Simulation summary

MoVS3Se (space group P3m1), neutral S vacancy (site 3 of 6), 36-atom cell; rVV10; electronic DOS in a window of about ±0.4 eV centered on the Fermi energy: 0.300 states/eV per atom; DOS spin polarization near E$_F$: -19.48 %; total magnetic moment per cell: 3.603 Bohr magnetons; largest local spin magnetic moment μ$_{spin}$: 0.760 Bohr magnetons
Hf$_4$ZrS$_9$Te (space group #156), neutral V$_{\mathrm{Hf}}$ center (site 1 of 4), 45 atoms per supercell; optB88-vdW; electronic DOS in a window of about ±0.4 eV centered on the Fermi energy: 0.079 states/eV per atom
Ba7Bi3O2 (space group I4/mmm), neutral N interstitial, 24-atom cell; PBEsol; electronic DOS in a window of about ±0.4 eV centered on the Fermi energy: 0.319 states/eV per atom
CaIr2Sn2 (space group P4/nmm); r²SCAN; electronic DOS in a window of about ±0.4 eV centered on the Fermi energy: 0.446 states/eV per atom
CoAuIn$_3$ intermetallic (space group #156), Pb$_{\mathrm{In}}$ center (9-fold site), on 1 of 18 sublattice sites; HISS; electronic DOS in a window of about ±0.4 eV centered on the Fermi energy: 0.248 states/eV per atom
Ba4Nb3O10 (space group I4/mmm), neutral O vacancy (site 2 of 4), 34-atom cell; HSE06; electronic DOS in a window of about ±0.4 eV centered on the Fermi energy: 0.277 states/eV per atom
TiPt$_6$Ga intermetallic (space group #123), neutral V$_{\mathrm{Pt}}$ center (next to 4 Ga and 8 Pt), 32 atoms per supercell; HSE06; electronic DOS in a window of about ±0.4 eV centered on the Fermi energy: 0.373 states/eV per atom
tantalum copper nitride (Ta$_{17}$CuN$_{18}$) (space group #160); vdW-DF-C09; electronic DOS in a window of about ±0.4 eV centered on the Fermi energy: 0.200 states/eV per atom